Computed values

When solid Cd(C8H20N2)(hfac)2 (C8H20N2 has SMILES CCN(C)CCN(C)CC) (molecular crystal, sp. gr. P21/c, Z_prim = 4, one ordered configuration of the disordered crystal) is calculated with rev-vdW-DF2, the average Cd–O bond length is 2.324 angstrom, the average Cd–N bond length is 2.366 angstrom, the shortest nonbonded H...H distance between molecules is 2.15 angstrom, the shortest intermolecular d(F···H) is 2.41 angstrom and the shortest nonbonded F...F distance between molecules is 2.72 angstrom.